We ran DFT-r2SCAN on monoclinic Ag₈Ge₃Hg₄O₁₆V [Cm, #8] and found that its E_f is -0.89 eV atom⁻¹.
We ran DFT-r2SCAN on BaMg2O3 [P-3m1] and found that its E_f is -2.58 eV atom⁻¹.
We ran DFT-r2SCAN on hexagonal AlC₃Nb₄ [P6₃/mmc, #194] and found that its density is 6.95 g/cc, its E_hull (compound itself excluded from the hull) is 11 meV/atom, its energy of cohesion is 7.16 eV atom⁻¹ and its density of states at the Fermi level is 0.28 per eV per atom. Measurements on it find a density of 7.09 g/cm³ (413 MAX phase, theoretical density from lattice parameters).
When rhombohedral AsNaNiO₄ [R3̄, #148] is calculated with DFT-r2SCAN, the E_f is -1.55 eV atom⁻¹.
When orthorhombic Al₂N₂O₃SiSr [P2₁2₁2₁, #19] is calculated with DFT-r2SCAN, the shear modulus G is 57 GPa and the Young's modulus is 150 GPa.
When the (001) surface of LaAsO4 [I41/a] is calculated with DFT-r2SCAN (remark: on (001), next to O), the r2SCAN dissociative adsorption energy of H₂ (adjacent fragments) is -0.89 eV.
When tetragonal Ga₃Os [P4₂/mnm, #136] is calculated with r²SCAN+rVV10, the total magnetic moment per atom is 0.00 μB/atom.
We ran HSEsol on monoclinic Se₄SnZr [P2/m, #10] and found that its mean atomic volume is 26.1 Å³ per atom.
When Bi4Sb2S9 [C2/c] is calculated with r²SCAN+rVV10, the density is 5.46 g/cc, the E_hull (compound itself excluded from the hull) is 75 meV/atom and the energy of cohesion is 3.23 eV atom⁻¹.
When orthorhombic AlMg₃₂Pt₁₆Sn₁₅ [Fmm2, #42] is calculated with MS2, the mean atomic volume is 19.4 Å³ per atom.
We ran DFT-r2SCAN on hexagonal LaPtSn [P6̄2m, #189] and found that its E_f is -1.16 eV atom⁻¹.
When RbBaVS4 [P21/m] is calculated with r²SCAN+rVV10, the computed bandgap is 1.77 eV.
We ran derived from HSE06, and from the study of doping limits (r²SCAN+rVV10, against HSE06's band edges) on InGa7Sb8 [F-43m] and found that its separation of the n-type and p-type Fermi-level pinning energies is 1.66 eV.
When monoclinic Ba₂MnO₆Ru [C2/m, #12] is calculated with DFT-HSE06, the computed bandgap is 1.96 eV.
We ran r²SCAN+rVV10 on tetragonal Cu₂RhZn₅ [I4/mmm, #139] and found that its total magnetic moment per atom is 0.00 μB/atom.
When the (301) face of tetragonal Co₄FeNi₄ [I4/mmm, #139] is calculated with PET-MAD, on structures that it relaxed and DFT didn't (remark: on (301), next to Co, Fe and Ni), the MLIP energy of adjacent coadsorbed CO fragments (MLIP-relaxed structures) is -1.79 eV.
When the point defect Alᵢ in orthorhombic SeSi₂ [Cmcm, #63] is calculated with the study of a defect (r²SCAN+rVV10, against HSE06's band edges), the formation energy of the defect with the Fermi level at mid-gap, under growth conditions that favour it is 3.30 eV and the interstitial formation energy at mid-gap (elemental reference) is 1.95 eV.
We ran DFT-r2SCAN on the (101) face of orthorhombic NdPd₂Si [Pnma, #62] and found that its electron work function is 2.89 eV.
We ran DFT-PBEsol on a dilute N solute in Zr2TaC3 [I4/mmm] and found that its E_sol(N_C) is -3.03 eV, its enthalpy of solution of N substituting for C at the solubility limit is 0.21 eV and its relaxation volume of N on the C site is -1.5 Å^3.
When tetragonal Mo₄NbSi₃ [I4/mcm, #140] is calculated with DFT-r2SCAN, the total magnetic moment per atom is 0.00 μB/atom.
When cubic AlPt₂Zn [Fm3̄m, #225] is calculated with DFT-r2SCAN, the E_f is -0.81 eV atom⁻¹.
When the (110) surface of Co3Be5 [Im-3m] is calculated with DFT-r2SCAN (remark: on the CoBe3 side of (110), with the saddle 0.05 eV below the gas), the r2SCAN H₂O(g) dissociative chemisorption barrier is 0.00 eV.
We ran DFT-r2SCAN on tetragonal Rh₄WZn₃ [P4/mmm, #123] and found that its total magnetic moment per atom is 0.00 μB/atom.
When orthorhombic BaGeO₃ [P2₁2₁2₁, #19] is calculated with DFT-HSE06, the computed minimum direct band gap is 5.50 eV and the computed band-gap energy (incl. SOC) is 5.44 eV.
We ran r²SCAN+U on Ca2MnNbO6 [P-1] and found that its site magnetic moment (max.) is 3.32 μ_B, its saturation magnetisation μ_0M_s is 0.00 T and its energy of the lowest non-ferromagnetic order relative to the ferromagnetic state is -5.1 meV per magnetic atom.
When cubic N₂O₆Sr [Pa3̄, #205] is calculated with DFT-r2SCAN, the density is 3.00 g/cc, the E_hull (compound itself excluded from the hull) is -354 meV/atom and the energy of cohesion is 4.33 eV atom⁻¹. As measured, it has a density of 2.986 g/cm³.
We ran r²SCAN, against HSE06's band edges on interstitial Fe in InAlP2 [P-4m2] and found that its donor depth below Ec is 0.57 eV, its acceptor ionization energy ΔEA from the valence band edge is 2.11 eV and its min(ET − EV, EC − ET) for the deepest defect level is 0.57 eV.
When orthorhombic BaNiO₅Y₂ [Immm, #71] is calculated with DFT-r2SCAN, the shear modulus G is 76 GPa and the Young's modulus is 195 GPa.
When rhombohedral BiSSbTe₂ [R3m, #160] is calculated with the single-layer tool (HSE06, on r²SCAN+rVV10's structure), the Eg (HSE06, freestanding monolayer) is 1.26 eV.
When the (11-24) surface of Sc2Al [P63/mmc] is calculated with r²SCAN+rVV10, the electron work function is 3.76 eV.
We ran DFT-r2SCAN on the (213) surface of B16As8P7N [I-4] (remark: may be polar) and found that its surface energy γ is 1.82 J m⁻².
We ran DFT-r2SCAN on CsCl-type CsAu [Pm-3m] and found that its density is 7.02 g/cc, its E_hull (compound itself excluded from the hull) is -26 meV/atom and its energy of cohesion is 2.41 eV atom⁻¹. When it is measured, the density is 7.065 g/cm³ (CsCl type).